Calculated properties

* SnGe$_5$ (P3m1, No. 156), under 3 GPa pressure: r2SCAN density of states within about 0.2 eV of the Fermi level 0.025 states/eV per atom
* Ba3Sr (P4/mmm): WC (remark: doubtful: the average over energy may be far from the value at the Fermi level itself, and can even change the other way) density of states within about 0.2 eV of the Fermi level 0.952 states/eV per atom
* Sc$_4$AsSb$_2$Bi (P2/m, No. 10), (001)-plane biaxial strain: -1.2%: PBEsol density of states within about 0.2 eV of the Fermi level 0.196 states/eV per atom, energy relative to the unstrained cell 2.164 meV/atom, mean in-plane stress, positive in tension -1.246 GPa
* Pt$_3$Cu (I4/mmm, No. 139), constrained to the Co$_3$Cu lattice: r2SCAN density of states within about 0.2 eV of the Fermi level 0.787 states/eV per atom, mean Fermi velocity 3.860 10⁵ m/s